Simulation summary

Formula & Symmetry & System & Theory & Remark & Result \\
\hline
CdGe(As1−xPx)2 (x = 0.375) & #122 & disordered solid solution & DFT-HSE06 & - & calculated band gap in the presence of spin-orbit coupling 0.91 eV; calculated band-gap bowing 0.16 eV \\
Bi3TaO7 & #2 & hydrogen interstitial & DFT-HSE06 & further charges may be stable & (+/-) CTL above the VBM 2.80 eV; (+/-) CTL below the CBM 0.93 eV \\
α-quartz SiO2 & #154 & complex of an aluminum-on-silicon substitution and a hydrogen interstitial & DFT-HSE06 & - & metastable (0/-) CTL above the VBM 7.29 eV; metastable (0/-) CTL below the CBM 0.49 eV \\
Ti2GeSi & P21/m & neutral Ge vacancy, Ge-rich & DFT-r2SCAN & - & formation energy before relaxation 2.51 eV \\
Y3HfN4 (201) & #65 & N termination above Y3HfN2 & DFT-r2SCAN & - & vacuum work function 1.74 eV \\
sinnerite (Cu6As4S9) & - & sulfur interstitial, growth conditions giving the lowest defect formation energy & r2SCAN with HSE06 band edges & further charges may be stable & E_f(q = 0, E_F = E_VBM) 1.72 eV; E_f(q = -2, E_F = E_VBM) 3.25 eV \\
TmAgP2Se6 & #163 & - & r2SCAN+rVV10 & 4f levels left out & E_exf 16.6 meV/Å²; energy of exfoliation 62 meV per atom; ionization potential (IP) of the isolated layer 6.00 eV; monolayer electron affinity χ 3.93 eV \\
Y3IrO6 & #148 & nitrogen-on-oxygen substitution, frac. coords [0.03, 0.2, 0.89], Wyckoff symbol 18f & r2SCAN with HSE06 band edges & further charges may be stable & no. of unpaired e⁻ (charge 0) 1; no. of unpaired e⁻ (charge -1) 0.00 \\
Al4Sb3As & P-43m & Sb on As's site, in the growth that favours it most & r2SCAN+rVV10 with HSE06 band edges & Its formation energy is below zero at every Fermi level, so either the crystal takes up this defect in bulk, or a competing phase that would limit it isn't listed & E_f(q = 0, E_F = E_VBM) -0.15 eV \\
Ca2Pd2Ag (001) & #71 & Ca termination above Pd2Ag & DFT-r2SCAN & - & vacuum work function 2.24 eV \\
K8At5Br3 & #166 & - & r2SCAN+rVV10 & - & calculated band gap 3.60 eV \\
Ag2InAlO4 & #164 & antisite indium on the silver sublattice & r2SCAN with HSE06 band edges & further charges may be stable & emission FWHM at 300 K for electron capture in charge state +2 0.38 eV \\
Ta2FePtSn2 & #122 & nitrogen-on-tin substitution, growth conditions giving the lowest defect formation energy & r2SCAN with HSE06 band edges & further charges may be stable & ΔH_f (E_F = E_VBM + E_g/2) 6.07 eV \\
In2TeSe4 & I4/m & In vacancy & r2SCAN+rVV10 with HSE06 band edges & - & no. of unpaired e⁻ (charge +1) 0.00; no. of unpaired e⁻ (charge 0) 1; no. of unpaired e⁻ (charge -1) 2 \\
Dion–Jacobson CsBa2Ta3O10 & - & fluorine-on-oxygen substitution, 2h site at (0.5, 0.5, 0.1), under the most favorable growth conditions for the defect & r2SCAN with HSE06 band edges & Its formation energy is below zero at every Fermi level, so either the crystal takes up this defect in bulk, or a competing phase that would limit it isn't listed & ΔH_f (E_F = E_VBM + E_g/2) -1.81 eV \\
clinopyroxene ZnSiO3 & - & nitrogen-on-oxygen substitution, 8f (0.14, 0.47, 0.47), growth conditions giving the lowest defect formation energy & r2SCAN with HSE06 band edges & - & ΔH_f (E_F = E_VBM + E_g/2) 2.24 eV \\